Computed values

Within r²SCAN, Ag4 La1 Y3 [P4/mmm] is found to have an electric field gradient Vzz at La of -0.26 ×10²¹ V/m², a ηQ(La) of 0.00, an unsigned quadrupole coupling constant (QCC) of La of 1.32 MHz, a La NQR frequency ν_NQR (highest line) of 0.282 MHz, an electric field gradient Vzz at Ag of 2.46 ×10²¹ V/m² and a ηQ(Ag) of 0.81.
Cs2 Se1 Sn2 Te2 [C2/m] was studied in r²SCAN+rVV10, where its hull distance equals 39 meV per atom, its atomisation energy per atom equals 3.13 eV atom⁻¹, its theoretical density equals 5.05 g/cm^3 and its SOC-corrected formation energy equals -0.810 eV atom⁻¹.
S27 Sb17 [P1] was studied in r²SCAN+rVV10, where its Sb 5s projected DOS at the Fermi level (states/eV per Sb atom) equals 0.11, its Sb 5p projected DOS at the Fermi level (states/eV per Sb atom) equals 0.055 and its S 3p projected DOS at the Fermi level (states/eV per S atom) equals 0.25.
Ag1 O12 P3 V2 [R-3c] was studied in r²SCAN+U, where its electric field gradient Vzz at Ag equals -5.66 ×10²¹ V/m², its ηQ(Ag) equals 0.00, its electric field gradient Vzz at V equals -10.9 ×10²¹ V/m², its ηQ(V) equals 0.00, its unsigned quadrupole coupling constant (QCC) of V equals 13.7 MHz and its V NQR frequency ν_NQR (highest line) equals 2.93 MHz.
Within r²SCAN, F6 K1 N1 [R-3m] is found to have a me* in the ab plane of 1.4 m₀ and an electron mass parallel to the c-axis of 2.0 m₀.
Within r²SCAN, anti-ThCr2Si2-type Er2BiO2 is found to have an average atomic basin volume of erbium from Bader analysis of 14.7 Å³, an average atomic basin volume of bismuth from Bader analysis of 42.9 Å³ and an average atomic basin volume of oxygen from Bader analysis of 12.6 Å³.
Within r²SCAN+rVV10, Rb3Y3US8 [R-3m] is found to have a formation energy per atom of -2.10 eV atom⁻¹.
Al10 Sr7 [R-3m] was studied in r²SCAN, where its NN Al–Al separation equals 2.72 Å and its dNN(Sr–Al) equals 3.33 Å.
Ag2 Au2 Sr7 [Imm2] was studied in r²SCAN, where its ωp equals 2.55 eV, its rms band velocity at the Fermi level equals 3.88 ×10⁵ m/s, its λ × ρ0 equals 31.4 ×10⁻¹⁶ Ω m², its minimum unscreened plasma frequency equals 2.40 eV, its largest principal value of ωp equals 2.64 eV and its ρλ product along the best axis equals 28.8 ×10⁻¹⁶ Ω m².
calcium ferrite-type SrIn2O4 was studied in r²SCAN, where its 5s orbital population per In atom (occupied states) equals 0.6, its normalized first moment of the occupied In 5s projected density of states about the VBM equals -4.33 eV, its 5p orbital population per In atom (occupied states) equals 0.7, its normalized first moment of the occupied In 5p projected density of states about the VBM equals -2.52 eV, its 2p orbital population per O atom (occupied states) equals 5.0 and its normalized first moment of the occupied O 2p projected density of states about the VBM equals -1.57 eV.
Within HSE, Ba20Ru11IrO48 [Pm] is found to have a calculated band gap of 1.53 eV.
Within r²SCAN, Nd1 Rh1 Si2 [Cmcm] is found to have an avg. Im ε_inter for λ from 800 to 2500 nm of 24.